Simulation summary

B segregated to the coincidence interface between Ru(0001) and TiN(001) (one solute atom per 1.01 nm², with TiN strained 3.1% and -0.2% to fit a 16:11 surface-cell match at 4.3° rotation) was studied in DFT-r2SCAN (remark: not checked against measurements; an idealized interface, with no sites tried inside the TiN), where its free-surface segregation energy from an interstitial site in bulk Ru (negative if bound), solute on the Ru fracture surface equals -1.22 eV.
B at the coincidence-site interface formed by Ru(0001) and wurtzite-type AlN(000-1) with N termination (one solute atom per 0.76 nm², with AlN strained 0.5% and 0.5% to fit a 4:3 surface-cell match at 30° rotation) was studied in DFT-r2SCAN (remark: not checked against measurements; an idealized interface, with no sites tried inside the AlN; includes a transfer of charge that parted faces wouldn't have), where its free-surface segregation energy from an interstitial site in bulk Ru (negative if bound), solute on the AlN fracture surface equals -4.24 eV.